Compound	Symmetry	Theory	Number of electrons in occupied 3d states per V atom	DOS-weighted average of E − E_VBM over occupied V 3d states [eV]	Number of electrons in occupied 3p states per S atom	DOS-weighted average of E − E_VBM over occupied S 3p states [eV]
VS₂ (vanadium disulfide)	P-6m2	r²SCAN+rVV10	3.8	-2.55	4.4	-3.13